Calculated properties

a-In–Ga–Zn–O with cation ratio In:Ga:Zn = 1:1:4, In atom (with a share of the trapped electrons; neighbours O at 2.10, 2.18, 2.23 and 2.26 Å; nearest metal In at 2.79 Å; 2.48 Å from the defect) at interstitial H (charge -1; as a hydroxyl; nearest metals In at 2.5 Å, Zn at 2.7 Å, Zn at 2.7 Å, Zn at 2.7 Å and Zn at 2.7 Å) by LAK on r2SCAN geometries (remark: such values missed their lab check, which had only other elements; a learned potential made the glass; metals trap two of the electrons, and in HSE06 such forms are almost never as stable as charge +1; includes a lasting rearrangement of the glass) → C_Q(¹¹⁵In) 172 MHz, electric field gradient asymmetry parameter 0.60